Task: estimate the DFT (r2SCAN) result for Au5In4Ga (P1).
Answer: E_form -0.2 eV per atom

Task: estimate the r²SCAN+rVV10 result for C5H3CuIN3S (P21/c).
Answer: E_form 0.1 eV per atom

Q: What does DFT (r2SCAN) give for Rh2MgSi2 (I4/mmm)?
A: The E_form is -0.8 eV per atom.

Task: estimate the r²SCAN+U result for NiSnF6 (C2/m).
Answer: E_form -2.6 eV per atom

Q: What does r²SCAN+rVV10 give for C11H20AuClN2 (C2/c)?
A: The E_form is -0.2 eV per atom.

Task: estimate the DFT (r2SCAN) result for GaNi2Co5 (Amm2).
Answer: E_form 0.0 eV per atom

Task: estimate the r²SCAN+U result for ULi2CsBr6 (C2/c).
Answer: E_form -1.8 eV per atom

Q: What does DFT (r2SCAN) give for Ta3Al (Cmcm)?
A: The E_form is -0.2 eV per atom.
In experiments on Ta3Al (phase not stated), the formation enthalpy is -37.2 kJ/mol (298 K, Knudsen effusion mass spectrometry).

Q: What does r²SCAN+rVV10 give for C13H9IN2O6 (P-1)?
A: The E_form is -0.3 eV per atom.

Task: estimate the DFT (r2SCAN) result for Sn7Mg3 (C2/m).
Answer: E_form 0.1 eV per atom

Task: estimate the r²SCAN+rVV10 result for TlIn2PaSe4 (P2/m).
Answer: E_form -0.9 eV per atom

Task: estimate the r²SCAN+rVV10 result for AsS (C2/m).
Answer: E_form -0.1 eV per atom
Experimentally, AsS (β, realgar) has a formation enthalpy of -31 kJ/mol (298.15 K).